{"compound": "α-cristobalite SiO2(101) with a single-silanol density of 4.9 nm⁻²", "system": "band of the Si-O stretch of OH bonded to Hf and Si (one mode per cell) at the reacting site before the step O-HfCl3* + H → O-HfCl2* + HCl (earlier: HfCl4 binds at O-H and loses Cl as HCl), slab model with a cell area of 1.6 nm²", "method": "rev-vdW-DF2", "remark": "such values missed their lab check in r2SCAN+rVV10; less sure, as it couples to atoms that were held", "harmonic wavenumber [cm-1]": 799}